{"formula": "HgCdS2", "sg": "Pnma, No. 62", "xc": "r2SCAN+rVV10", "electron effective mass [electron masses]": 0.10}
{"formula": "ZnNiFe4O8", "sg": "R3m, No. 160", "xc": "r2SCAN+U", "electron effective mass [electron masses]": 1.50}
{"formula": "Tl2AuBr4", "sg": "P4/mmm", "xc": "r2SCAN+rVV10", "electron effective mass [electron masses]": 1.90}
{"formula": "C10H8N4S", "sg": "P3_221, No. 154", "xc": "r2SCAN+rVV10", "electron effective mass [electron masses]": 7.60}
{"formula": "Rb2Mg(SeO3)2", "sg": "R-3m, No. 166", "xc": "r2SCAN", "electron effective mass [electron masses]": 2.60}
{"formula": "Na3ErY2S6", "sg": "C2/m, No. 12", "xc": "r2SCAN", "electron effective mass [electron masses]": 0.57}
{"formula": "TlMoOI4", "sg": "C2", "xc": "r2SCAN+U+rVV10", "electron effective mass [electron masses]": 3.70}
{"formula": "barium perchlorate (Ba(ClO4)2)", "sg": "Fddd, No. 70", "xc": "r2SCAN", "electron effective mass [electron masses]": 0.69}
{"formula": "Bi2PdAuO6", "sg": "P21/c", "xc": "r2SCAN", "electron effective mass [electron masses]": 1.10}
{"formula": "Rb2PuAs2O6", "sg": "C2/m", "xc": "r2SCAN", "electron effective mass [electron masses]": 7.10}
{"formula": "SrHoSi4N7", "sg": "P6_3mc, No. 186", "xc": "r2SCAN", "electron effective mass [electron masses]": 0.49}
{"formula": "chromium pentafluoride (CrF5)", "sg": "Pnma, No. 62", "xc": "r2SCAN+U+rVV10", "electron effective mass [electron masses]": 49.00}
{"formula": "SrCoN3", "sg": "C2/m, No. 12", "xc": "r2SCAN", "electron effective mass [electron masses]": 6.30}
{"formula": "NaAc2NbO6", "sg": "P21/c", "xc": "r2SCAN", "electron effective mass [electron masses]": 2.50}
{"formula": "Cu2UO2(AsO4)2", "sg": "C2/m, No. 12", "xc": "r2SCAN", "electron effective mass [electron masses]": 4.60}
{"formula": "RbTlMgBr6", "sg": "P312, No. 149", "xc": "r2SCAN+rVV10", "electron effective mass [electron masses]": 0.85}
{"formula": "HgMnBr4", "sg": "R-3m, No. 166", "xc": "r2SCAN+U+rVV10", "electron effective mass [electron masses]": 0.49}
{"formula": "iridium diselenide (IrSe2)", "sg": "P-1, No. 2", "xc": "r2SCAN+rVV10", "electron effective mass [electron masses]": 1.40}
{"formula": "K3SbTe4", "sg": "I-43m", "xc": "r2SCAN+rVV10", "electron effective mass [electron masses]": 0.43}
{"formula": "LiThBr5", "sg": "C2/c, No. 15", "xc": "r2SCAN+rVV10", "electron effective mass [electron masses]": 24.00}
{"formula": "Na5CuO2(CO3)", "sg": "Pmm2, No. 25", "xc": "r2SCAN", "electron effective mass [electron masses]": 0.76}
{"formula": "AcCoIrO6", "sg": "P312", "xc": "r2SCAN+U", "electron effective mass [electron masses]": 3.60}
{"formula": "Ba4Te3S", "sg": "Pmmm, No. 47", "xc": "r2SCAN+rVV10", "electron effective mass [electron masses]": 0.43}
{"formula": "lithium hexafluoroaluminate (Li3AlF6)", "sg": "C2/c, No. 15", "xc": "r2SCAN", "electron effective mass [electron masses]": 0.70}
{"formula": "IrSbS4", "sg": "C2/m", "xc": "r2SCAN+rVV10", "electron effective mass [electron masses]": 0.60}
{"formula": "CuHg2AlTe4", "sg": "Pmn21", "xc": "r2SCAN+rVV10", "electron effective mass [electron masses]": 0.07}
{"formula": "PbMgTeO6", "sg": "P-31c, No. 163", "xc": "r2SCAN", "electron effective mass [electron masses]": 0.23}
{"formula": "thallium perrhenate (TlReO4)", "sg": "P2_1/c, No. 14", "xc": "r2SCAN", "electron effective mass [electron masses]": 3.10}
{"formula": "CuGa2AsS2", "sg": "I-4m2, No. 119", "xc": "r2SCAN", "electron effective mass [electron masses]": 0.13}
{"formula": "Fr3Li2F5", "sg": "Fmm2, No. 42", "xc": "r2SCAN", "electron effective mass [electron masses]": 0.42}
{"formula": "Sr2ZnBi2", "sg": "Cmc2_1, No. 36", "xc": "r2SCAN+rVV10", "electron effective mass [electron masses]": 0.08}
{"formula": "KH3Se2O8", "sg": "P2_1/c, No. 14", "xc": "r2SCAN", "electron effective mass [electron masses]": 0.75}